DFT results

ωB97M-V/SMD//B3LYP-D4 run on H3PO4-aided aqueous reaction of water with the SiO2 model cluster Si(OSiH3)3-OSiH3 that breaks the Si–O bond, with 3 extra water molecules treated explicitly, 1 mol L⁻¹ etchant, direct pathway involving no adduct (remark: this method missed its lab check) finished: Gibbs energy barrier at 25 °C (largest rise from the reactants or any minimum reached first) = 99.3 kJ/mol, log10 of the Eyring rate per bond in s⁻¹ (25 °C, 1 mol/L of etchant) = -4.6, log10 of the second-order Eyring rate constant per bond in L mol⁻¹ s⁻¹ (25 °C, dilute limit) = -4.6
PBE0-D3(BJ)/SMD//B3LYP-D4 run on aqueous-phase scission of the gallium–arsenic bond in Ga(OH)2(H2O)-AsH2 (a molecular model for GaAs) by HBr, via initial addition of the incoming ligand to the metal, 1 M etchant as a preformed complex, 3 added explicit waters (remark: this method missed its lab check; the metal has fewer neighbors than in many solids, so may react far more easily than its film; the metal may hold too few waters; ωB97M-V's barriers on metals are below measured ones) finished: Gibbs energy barrier at 25 °C (largest rise from the reactants or any minimum reached first) = 68.9 kJ/mol, log10 of the Eyring rate per bond in s⁻¹ (25 °C, 1 mol/L of preassociated etchant) = 0.7
LC-ωPBE-D3(BJ)/SMD//B3LYP-D4 run on attack of F⁻(aq) that cleaves the Ga–O linkage in Ga(OH)2(H2O)–OSi(OH)3 (a molecular model of gallium silicate), 3 additional explicit water molecules, 1 M etchant, pathway in which the metal first binds the incoming group (remark: this method missed its lab check; the metal has fewer neighbors than in many solids, so may react far more easily than its film; the metal may hold too few waters; ωB97M-V's barriers on metals are below measured ones; forms with a further bridge, which can be much lower, were left out) finished: Gibbs energy barrier at 25 °C (largest rise from the reactants or any minimum reached first) = 55.8 kJ/mol, log10 of the Eyring rate per bond in s⁻¹ (25 °C, 1 mol/L of etchant) = 3.0
PBE0-D3(BJ)/SMD//B3LYP-D4 run on oxidation of the Si–Si bond in the silicon cluster model Si(OH)3-SiH3 by HO2⁻ in aqueous solution, 1 further explicit water, etchant at 1 mol/L, multistep oxidation (remark: this method missed its lab check; with so few waters the separated reactants lie too high, so the etchant seems too reactive) finished: Gibbs energy barrier at 25 °C (largest rise from the reactants or any minimum reached first) = 24.6 kJ/mol, log10 of the Eyring rate per bond in s⁻¹ (25 °C, 1 mol/L of etchant) = 8.5
ωB97M-V/SMD//B3LYP-D4 run on wet-etch reaction in which aqueous HF2⁻ cleaves the Si-N bond of SiH3-NHSiH3 (a molecular model of polysilazane or H-rich nitride), extra explicit waters: 3, etchant: 1 M, mechanism: associative, path: alternative to the lowest found (remark: this method missed its lab check; rough, as a constrained structure stands in for a saddle; ωB97M-V's Si-N barriers are far below those from measured etch rates) finished: Gibbs energy barrier at 25 °C (largest rise from the reactants or any minimum reached first) = 52.7 kJ/mol
ωB97M-V/SMD//B3LYP-D4 run on the aqueous cleavage of the Si-Si bond of SiH(GeH3)2-SiH3 (a cluster model of SiGe) by HF2⁻, 3 further explicit waters, etchant at 1 mol/L, associative path (remark: this method missed its lab check) finished: Gibbs energy barrier at 25 °C (largest rise from the reactants or any minimum reached first) = 113.6 kJ/mol, log10 of the Eyring rate per bond in s⁻¹ (25 °C, 1 mol/L of etchant) = -7.1, log10 of the second-order Eyring rate constant per bond in L mol⁻¹ s⁻¹ (25 °C, dilute limit) = -7.1
ωB97M-V/SMD//B3LYP-D4 run on the aqueous oxidation of the Si-Si bond of Si(OH)3-SiH3 (a cluster model of silicon) by H2O2 with HCl, 3 further explicit waters, etchant at 1 mol/L, its parts already together, multistep oxidation (remark: this method missed its lab check) finished: Gibbs energy barrier at 25 °C (largest rise from the reactants or any minimum reached first) = 90.4 kJ/mol, log10 of the Eyring rate per bond in s⁻¹ (25 °C, 1 mol/L of preassociated etchant) = -3.0
LC-ωPBE-D3(BJ)/SMD//B3LYP-D4 run on wet-etch step in which aqueous F⁻ breaks the Si-O bond of the SiO2 cluster model SiF3-OSi(OSiH3)3, extra explicit waters: 3, etchant: 1 M, mechanism: associative, path: alternative to the lowest found (remark: this method missed its lab check; rough, as a constrained structure stands in for a saddle) finished: Gibbs energy barrier at 25 °C (largest rise from the reactants or any minimum reached first) = 41.6 kJ/mol
ωB97M-V/C-PCM//B3LYP-D4 run on aqueous-phase scission of the indium–oxygen bond in In(OH)F(H2O)-OIn(OH)2(H2O) (a molecular model for In2O3) by HCl, etchant conc. 1 M, its parts pre-associated, 3 added explicit waters, alternate to the lowest path located, metal takes up the entering group first (remark: this method missed its lab check; the metal has fewer neighbors than in many solids, so may react far more easily than its film; the metal may hold too few waters; ωB97M-V's barriers on metals are below measured ones; forms with a further bridge, which can be much lower, were left out) finished: Gibbs energy barrier at 25 °C (largest rise from the reactants or any minimum reached first) = 60.5 kJ/mol
ωB97M-V/SMD//B3LYP-D4 run on cleavage of the Hf–O bond of the hafnium silicate cluster model Hf(OH)3-OSi(OH)3 by HF2⁻ in water, 3 additional explicit water molecules, 1 M etchant, pathway in which the metal first binds the incoming group (remark: this method missed its lab check; rough, as its top isn't a saddle; the metal has fewer neighbors than in many solids, so may react far more easily than its film; the metal may hold too few waters; ωB97M-V's barriers on metals are below measured ones; forms with a further bridge, which can be much lower, were left out) finished: Gibbs energy barrier at 25 °C (largest rise from the reactants or any minimum reached first) = 61.4 kJ/mol, log10 of the Eyring rate per bond in s⁻¹ (25 °C, 1 mol/L of etchant) = 2.0
LC-ωPBE-D3(BJ)/SMD//B3LYP-D4 run on the aqueous cleavage of the Hf-N bond of Hf(NH2)3-NHHf(NH2)3 (a cluster model of a nitrogen-rich nitride of Hf) by OH⁻, 3 further explicit waters, etchant at 1 mol/L, hydrolysis (remark: this method missed its lab check; the metal has fewer neighbors than in many solids, so may react far more easily than its film; the metal may hold too few waters; ωB97M-V's barriers on metals are below measured ones; forms with a further bridge, which can be much lower, were left out) finished: Gibbs energy barrier at 25 °C (largest rise from the reactants or any minimum reached first) = 54.5 kJ/mol, log10 of the Eyring rate per bond in s⁻¹ (25 °C, 1 mol/L of etchant) = 3.2
LC-ωPBE-D3(BJ)/SMD//B3LYP-D4 run on aqueous cleavage of the Ge-Ge bond of GeH2(GeH3)-GeH3 (a cluster model of germanium) by HF with acetic acid, microsolvated by 3 additional H2O, c(preassociated etchant) = 1 mol/L, direct path without an adduct (remark: this method missed its lab check; ωB97M-V's barriers for Ge and SiGe are far above those from measured etch rates) finished: Gibbs energy barrier at 25 °C (largest rise from the reactants or any minimum reached first) = 165.7 kJ/mol, log10 of the Eyring rate per bond in s⁻¹ (25 °C, 1 mol/L of preassociated etchant) = -16.2